Calculated properties

Q: What does GGA-PBEsol give for IrAsTe(001) (P2_1/c) (12.4 Å film)?
A: The surface energy σ is 1.0 J/m^2.

Task: estimate the optPBE-vdW result for Ru-site Nb in pyrite-type ruthenium(IV) oxide (1 in 8).
Answer: DOS within ~0.4 eV of E_F 0.635 states/eV per atom

Task: estimate the PBEsol+DMFT result for Pt9NiSi5 (I-4m2).
Answer: max. long-lived d moment (PM state) 0.068 Bohr magnetons and max. d-shell μ_inst 0.970 Bohr magnetons

Q: What does SevenNet-l3i5 (machine-learned potential) give for ZnInNO (Pmc2_1)?
A: The volume per atom is 14 A^3/atom.

Q: What does r²SCAN give for a neutral Ni vacancy in D019 trinickel aluminide (24-atom cell)?
A: The avg. 1NN radial relaxation around the defect (+ outward, − inward) is -0.022 Å and the max. displacement of host atoms is 0.081 Å.

Q: What does AM05 give for a neutral Au vacancy (next to 10 Au) in BaAu11Zn (P-1) (26-atom cell, from the pure elements) (remark: doubtful: it includes the strain energy of another functional's geometry)?
A: The formation enthalpy is 1.4 eV.

Task: estimate the GGA-PBEsol result for Ba3Al2Sn2(100) (Immm) (6.9 Å film).
Answer: electron work function 2.8 eV

Task: estimate the r²SCAN result for Ni3PdAu3In2 (Cm).
Answer: transverse acoustic velocity v_T in polycrystalline form 1.497 km s⁻¹ and θ_D^el 203.2 K

Task: estimate the r2SCAN+D3(BJ)-ATM result for a neutral In vacancy (site 2 of 4) in In4Ga3BP8 (P2) (32-atom cell) (remark: doubtful: the moment doesn't fit the electron count, so bands are partly filled on this k-mesh).
Answer: cell spin magnetic moment 1.688 Bohr magnetons and highest spin magnetic moment among all atomic sites 0.304 Bohr magnetons

Q: What does rVV10 give for Lu2CAt2 (P-3m1)?
A: The calculated energy gap is 0.0 eV.

Task: estimate the rev-vdW-DF2 result for Sc2Zn3Al (P6_3/mmc).
Answer: DOS within ~0.4 eV of E_F 0.795 states/eV per atom

Task: estimate the MVS result for the (010) surface of Si2CGe (C2/m) (5.3 Å film).
Answer: electron work function 4.7 eV

Task: estimate the rev-vdW-DF2 result for the (11-20) surface of Hf2CSe (P63/mmc) (5.1 Å film) (remark: doubtful).
Answer: DOS within ~0.2 eV of E_F 0.701 states/eV per atom

Q: What does GGA-PBEsol give for a neutral I vacancy in LiNi2IO6 (R3) (40-atom cell, from the pure elements) (remark: doubtful)?
A: The formation enthalpy is 3.4 eV.

Q: What does r²SCAN give for YNiAs (Cmcm)?
A: The ΔH_f is -1.2 eV/atom.

Task: estimate the LDA result for Al3B2As5(100) (I-4m2) (7.4 Å film).
Answer: calculated energy gap 0.3 eV